Computed values

Task: estimate the HISS result for As on Si's site next to Zr on Si's site in alpha-quartz SiO2 (space group P3221) (net spin 1 μB at charge 0 and 0 μB at charge -1) (remark: one charge is never the lowest (negative U); such values missed their lab check).
Answer: vertical luminescence energy for conduction-band electron capture, initial defect charge 0 2.32 eV, vertical excitation energy from the defect level to the CBM, initial charge state -1 6.59 eV, vertical emission energy for radiative capture of a hole by the defect in charge state -1 2.39 eV and vertical photoionization energy for hole emission from charge state 0 6.66 eV

Q: What does HSE06 on r2SCAN geometries give for a Zn atom (with a share of the trapped electrons; neighbours O at 1.90, 2.08 and 2.35 Å; nearest metal Ga at 2.42 Å; 2.07 Å from the defect) at an O vacancy holding one H (charge -1; as H on metal; the missing O was bonded to 1 In, 1 Ga and 2 Zn; nearest metals Ga at 2.0 Å, Zn at 2.1 Å, Zn at 2.1 Å, In at 2.5 Å and Ga at 3.3 Å) in amorphous InGaZnO_x (In/Ga/Zn molar ratio 3/1/2) (remark: such values missed their lab check; a learned potential made the glass; it may ionize in a larger cell; metals trap two of the electrons, and in HSE06 such forms are almost never as stable as charge +1; the sign means little, as η is near 1)?
A: The ⁶⁷Zn NQCC (C_Q) is 34.3 MHz and the ηQ is 0.95.

Task: estimate the harmonic transition-state theory on RPBE//rev-vdW-DF2 result for the reaction H2* → 2 H* on Ir(211) precovered with 2.2 (Cp) per nm² (1.82 nm² cell) (remark: the saddle is mainly another motion than the bond's breaking).
Answer: log10(k_rev/s⁻¹) at 300 °C, per site at unit coverages 3.7

Task: estimate the ωB97M-V/SMD//B3LYP-D4 result for H2O2-induced Hf–N bond breaking without O–O dissociation at an oxidized hafnium nitride surface in water (cluster model: Hf(OH)3-NH2) (3 additional explicit water molecules, 1 M etchant, pathway in which the metal first binds the incoming group) (remark: this method missed its lab check; includes the metal's uptake of water; the metal may hold too few waters).
Answer: ΔE(INT3) from separated reactants, intact bond and new non-H2O group on the metal -206.8 kJ mol⁻¹, electronic energy ΔE of transition state 4 (Hf–N bond rupture) referenced to the free reactants -153.9 kJ mol⁻¹ and product complex (PC) electronic energy relative to infinitely separated reactants -188.5 kJ mol⁻¹

Task: estimate the HSE06 result for Bi on Ge's site next to a vacancy of Ge in diamond-cubic Ge (space group Fd-3m) (at the measured lattice, charge -2, spin 1/2, about Cs symmetry, nucleus: Bi with 4 Ge at 2.73 to 3.20 Å, part of the defect, 3.29 Å from the atom with the most spin) (remark: probably depends on the cell's size; sensitive to the k-mesh; the isotropic part lacks core polarization).
Answer: bismuth-209 hyperfine principal value, smallest by magnitude -25.2 MHz, ²⁰⁹Bi Ayy (principal hyperfine value intermediate in magnitude) -35.7 MHz and largest-magnitude principal value of the ²⁰⁹Bi hyperfine tensor -40.4 MHz

Task: estimate the HSE06 result for S on O's site next to interstitial H in monoclinic HfO2 (space group P21/c) (in its lowest form at each charge) (remark: not checked against measurements).
Answer: ΔEf (q = +1, EF = E_VBM) at a hydrostatic volume change ΔV/V0 = -1.5% 83 meV, ΔEf (q = +1, EF = E_VBM) at a hydrostatic volume change ΔV/V0 = +1.5% -122 meV, formation energy at -2% (001) biaxial strain relative to the unstrained crystal, charge state +1, Fermi level at the valence band maximum 599 meV, formation energy at +2% (001) biaxial strain relative to the unstrained crystal, charge state +1, Fermi level at the valence band maximum -577 meV, formation energy relative to the unstrained crystal at -1% strain under [100] uniaxial stress, charge +1, Fermi energy at the valence band edge -6 meV and formation energy relative to the unstrained crystal at +1% strain under [100] uniaxial stress, charge +1, Fermi energy at the valence band edge -6 meV

Task: estimate the r2SCAN on r2SCAN+rVV10 geometries result for a C atom (in C12H10Co2O6; bonded to O, C and 2 Co) of reacted dicobalt hexacarbonyl tert-butylacetylene (rearranged) on hydroxylated (-111) face of monoclinic-phase ZrO2 bearing 4.5 bridging OH groups per square nanometer (θ = 0.75 nm⁻²) (remark: other products may be lower).
Answer: net Bader charge of the carbon atom in the ground state 0.67 e, Bader charge of C with the core hole (hole charge included) -0.27 e and gain in QTAIM electron population of the adsorbate due to the core hole (exaggerates the charge transfer) 0.16

Q: What does r2SCAN ΔSCF on r2SCAN+rVV10 geometries give for a surface W atom (bonded to 2 O and 10 W, and to S of the adsorbate; 1.2 Å below the adsorbate-free surface's top heavy atom) beside the adsorbed product of the step H2S → SH* + H* (H2S dissociates at a bond to H) on p(2×1)-O/W(110) (0.5 ML, threefold hollow) (θ = 0.88 nm⁻²) (remark: its lab check passed, but had no case like this; the product may have lower forms)?
A: The W 4f7/2 BE (vs. EF, one-point calibration to experiment) is 31.77 eV, the tungsten 4f7/2 core-electron binding energy shift (ΔCEBE) from the same level in the substrate is 0.38 eV, the initial-state term of ΔEB(W 4f7/2) relative to the substrate line is 0.50 eV and the screening component of the substrate-referenced tungsten 4f7/2 binding-energy shift is -0.12 eV.